DD-r2SCANH with spin-orbit coupling gives Ba2SiTe4 (P21/m) a calculated band-gap energy of 1.86 eV.
r2SCAN with the RPA's correction predicts that a neutral O vacancy defect in GaRuO₄ (P2₁/c) has an O vacancy formation energy with RPA correction of 1.83 eV.
PBEsol gives Fe₂Co₃Ga (P3̄m1) a shear elastic modulus of 103 GPa and an elastic modulus (E) of 266 GPa.
r2SCAN+rVV10 predicts that La₄O (Pm3̄m) has a maximum atomic magnetic moment μ_max of 0.08 μB, a saturation magnetic polarisation J_s of 0.03 T and a magnitude of the spin polarisation of the Fermi-level density of states of 7 %.
r2SCAN gives Ta₅Os (C2/m) a heat of formation of -0.24 eV atom⁻¹.
r2SCAN gives the (001) surface of La3Pt4In7 (C2/m) (remark: on (001), with the saddle 0.84 eV below the gas) an E_a(H₂O(g) dissociative adsorption, r2SCAN) of 0.00 eV.
r2SCAN gives VCrAlC (P3̄m1) a mean atomic volume of 11.6 Å3/atom.
PBEsol gives HfZr₂C₂ (C2/m) a K_0 of 171 GPa.
r2SCAN, against HSE06's band edges gives In at the Zr position in ferroelectric orthorhombic ZrO₂ a donor energy level below the bottom of the conduction band of 4.79 eV, an acceptor CTL w.r.t. VBM of 0.80 eV, an energy separation between the deepest defect level and the nearest band edge of 0.80 eV, a defect luminescence band maximum of 3.63 eV and a classical carrier capture barrier ΔE_b of 3.08 eV.
r2SCAN predicts that the (110) surface of chalcopyrite AgInS2 (I-42d) (remark: on (110), nearest to In and S) has a r2SCAN dissociative adsorption energy of CH₄ (adjacent fragments) of 0.94 eV.
r2SCANh predicts that AuScS₂ (R3̄m) has a mean atomic volume of 22.7 Å3/atom.
r2SCAN+rVV10 predicts that Mg₂CdTe₃ (P3m1) has a mean atomic volume of 33.8 Å3/atom.
r2SCAN gives ordered Hf₀.₂₅Ti₀.₇₅O₂ (P1̄) a magnetization M of 0.00 μB per atom.
r2SCAN+rVV10 predicts that Hg₃BeSe₄ (I4̄2m) has a crystal density of 7.58 g/cm3, an energy above the lowest-energy combination of other phases of 38 meV/atom and a cohesive energy of 2.49 eV atom⁻¹.
r2SCAN+rVV10 gives Ba₃GeCl₂ (Immm) an elongation of the equilibrium crystal habit of 1.14, a flatness of the equilibrium crystal shape of 1.65, an area fraction of the dominant facet family in the Wulff shape of 31 %, a weighted surface energy of the Wulff shape of 0.39 J/m2, a 5 nm particle formation energy of -1.700 eV atom⁻¹ and a sphericity of the equilibrium crystal shape of 0.84.
HSE06 predicts that CuMg₂InS₄ (Pmn2₁) has a calculated band-gap energy of 2.44 eV.
r2SCAN+U predicts that ZnMn₁₅O₄F₂₄ (Cm) has a shear elastic modulus of 39 GPa and an elastic modulus (E) of 105 GPa.
r2SCAN gives AuScW₂O₈ (P2/c) a mean atomic volume of 12.3 Å3/atom.
r2SCAN predicts that Ba₂Mg₆Si₃ (C2/m) has a mean atomic volume of 28.2 Å3/atom.
r2SCAN+rVV10 gives the (010) facet of CdZn₂Se₃ (Cmc2₁) a VBM depth below vacuum of 5.93 eV.
PBEsol gives Sc₅Ru₄Au (P4/mmm) a magnetization M of 0.00 μB per atom.
r2SCAN+rVV10 predicts that the (202̄5) facet of Y₂Rh₃Al (R3̄m) has a vacuum work function of 3.65 eV.
r2SCAN predicts that the (101) facet of Sc₃CuN (Imma) has a surface energy γ of 1.53 J/m2.
r2SCAN+rVV10 predicts that PbOsO₃ (Fd3̄m) has a crystal density of 10.81 g/cm3, an energy above the lowest-energy combination of other phases of 73 meV/atom, a cohesive energy of 5.21 eV atom⁻¹ and an electronic density of states at the Fermi level N(E_F) of 0.46 per eV per atom.